First-principles data

Q: What does r2SCAN+rVV10 give for a 2D sheet of GeS2Se2Sn (P2_1/m) (3 layers thick)?
A: The mean NN distance is 2.509 Å, the vertical height h between the lowest and highest atoms is 15.10 Å and the mean layer spacing is 6.059 Å.

Task: estimate the MACE-MPA-0 (machine-learned potential) result for SrYO (C2/m).
Answer: cell volume per atom 32.7 A^3/atom

Task: estimate the PBEsol result for a neutral Ta monovacancy (VTa) (site 2 of 7) in Ta13W3 (Amm2) (32-site supercell, μ_Ta at the Ta-rich limit).
Answer: ΔE_f 3.25 eV

Task: estimate the PBEsol result for In2S2Se2Zn (P1).
Answer: computed largest spacing between adjacent energy levels near the Fermi level 1.121 eV and computed HOMO-LUMO gap 1.121 eV